Task: estimate the r²SCAN result for an O vacancy holding two H in amorphous In-Ga-Zn oxide (In:Ga:Zn = 2:1:1) (remark: a learned potential made the glass; not checked against measurements).
Answer: site-to-site variation (standard deviation) of the reaction energy per H, vacancy (q = 0) filled from H2 gas to give the filled vacancy (q = 0), Fermi level at CBM 0.18 eV and site-to-site variation (standard deviation) of the reaction energy per H, vacancy (q = +2) filled from H2 gas to give the filled vacancy (q = 0), Fermi level at CBM 0.27 eV

Task: estimate the DD-PBE0 result for two H sitting in one O vacancy of amorphous In-Ga oxide having In:Ga = 1:2 (remark: a learned potential made the glass; not checked against measurements).
Answer: site-to-site variation (standard deviation) of the reaction energy per H, vacancy (q = 0) filled from H2 gas to give the filled vacancy (q = 0), Fermi level at CBM 0.15 eV and site-to-site variation (standard deviation) of the reaction energy per H, vacancy (q = +2) filled from H2 gas to give the filled vacancy (q = 0), Fermi level at CBM 0.50 eV

Q: What does HSE give for a 2H-filled V_O in a-InGaZnO4 (cooled at 3 K/ps) (remark: a learned potential made the glass; not checked against measurements)?
A: The site-to-site variation (standard deviation) of the reaction energy per H, vacancy (q = 0) filled from H2 gas to give the filled vacancy (q = 0), Fermi level at CBM is 0.24 eV and the site-to-site variation (standard deviation) of the reaction energy per H, vacancy (q = +2) filled from H2 gas to give the filled vacancy (q = 0), Fermi level at CBM is 0.41 eV.

Task: estimate the HISS result for H_O in a-InZnO (In:Zn = 1:5) (remark: a learned potential made the glass; not checked against measurements).
Answer: site-to-site variation (standard deviation) of the reaction energy per H, vacancy (q = 0) filled from H2 gas to give the filled vacancy (q = +1), Fermi level at CBM 0.40 eV and site-to-site variation (standard deviation) of the reaction energy per H, vacancy (q = +2) filled from H2 gas to give the filled vacancy (q = +1), Fermi level at CBM 0.47 eV

Task: estimate the HSE result for H_O in a-InZnO (In:Zn = 1:2) (remark: a learned potential made the glass; not checked against measurements).
Answer: site-to-site variation (standard deviation) of the reaction energy per H, vacancy (q = 0) filled from H2 gas to give the filled vacancy (q = +1), Fermi level at CBM 0.35 eV and site-to-site variation (standard deviation) of the reaction energy per H, vacancy (q = +2) filled from H2 gas to give the filled vacancy (q = +1), Fermi level at CBM 0.42 eV